Compound; Symmetry; Case; Method; Remark; Result
ZrGe2; P6222; -; r²SCAN; -; average DOS within approximately ±0.2 eV of the Fermi level 0.388 states/eV per atom
Ni₂PdPtFe₆; P4mm; -4.5% equibiaxial strain in (001), other strain components zero; r²SCAN; -; "average DOS within approximately ±0.2 eV of the Fermi level 0.541 states/eV per atom; degree of spin polarisation around EF -51.87 %; max. atomic spin moment ms 2.914 Bohr magnetons"
ZnPt₄Fe; P4/mmm; biaxially strained by -3% in the (001) plane; LDA; -; "average DOS within approximately ±0.2 eV of the Fermi level 0.669 states/eV per atom; degree of spin polarisation around EF -0.34 %; max. atomic spin moment ms 2.731 Bohr magnetons; orbital moment m_orb of the most strongly magnetic element 0.050 Bohr magnetons; E_strained − E_unstrained 29.21 meV/atom; mean biaxial stress (tension positive) -12.01 GPa"
GaAu₄Ca₂Ge₃; P-4m2; under an applied pressure of 2 GPa; SCAN; doubtful: the average over energy may be far from the value at the Fermi level itself, and can even change the other way; average DOS within approximately ±0.2 eV of the Fermi level 0.376 states/eV per atom
ZnNaRb₂F₆; Fm-3m; -; PBEsol; -; "average DOS within approximately ±0.2 eV of the Fermi level 0.855 states/eV per atom; isotropic shear modulus μ (Hill approximation) 21.26 GPa; VRH-averaged elastic modulus E 54.76 GPa; Hill-averaged Poisson ratio 0.288; polycrystalline longitudinal elastic wave velocity vl 4.155 km/s; aggregate shear-wave velocity VS 2.268 km/s"
Co2Cu3Fe3; Pm; -; PBEsol; -; "average DOS within approximately ±0.2 eV of the Fermi level 0.806 states/eV per atom; degree of spin polarisation around EF -58.78 %; max. atomic spin moment ms 2.558 Bohr magnetons"
Ba2NiAg3Si2; P3m1; at 2 GPa; r²SCAN+SOC; -; average DOS within approximately ±0.2 eV of the Fermi level 0.414 states/eV per atom
In₂RhV₅; P-4m2; [100], [001] shear strain component = +3%; PBEsol; -; "average DOS within approximately ±0.2 eV of the Fermi level 0.761 states/eV per atom; E_strained − E_unstrained 1.535 meV/atom; shear stress 1.234 GPa"